Calculated properties

| Crystal | Symmetry | System | Method | Average volume per atom [Å³ per atom] |
|---|---|---|---|---|
| Cu2ScAlO4 | R-3m | 2 + 2 superlattice | GGA-PBEsol | 11.3 |